Calculated properties

When CuGeAsTe [R3m, #160] is calculated with r2SCAN, the energy of formation is -0.05 eV per atom.
When Mg₃V₂O₈ [Cmce, #64] is calculated with r2SCAN, the energy of formation is -2.84 eV per atom.